First-principles data

Na2ZrBr6 in R-3 by r2SCAN+rVV10 => electron effective mass m* 4.60 mₑ
NaMo(SO4)2 in No. 147 by r2SCAN+U => electron effective mass m* 9.20 mₑ
Y2Te5O13 in No. 2 by r2SCAN+rVV10 => electron effective mass m* 1.30 mₑ
C9H18ClNO2 in No. 4 by r2SCAN+rVV10 => electron effective mass m* 14.00 mₑ